Computed values

crystal, system, functional, remark, ²⁵Mg Fermi contact term a_iso [MHz], anisotropic ²⁵Mg hyperfine coupling constant b (A∥ = a + 2b) [MHz]
rock-salt magnesium oxide, "Zr substituting for Mg (ZrMg), charge 0, spin 1, about D4h symmetry, nucleus: Mg with 6 O at 2.10 to 2.13 Å, 3.0 Å from the atom with the most spin, mean of 8 alike", r²SCAN on HSE06 geometries, the isotropic part lacks core polarization, 0.55, -0.19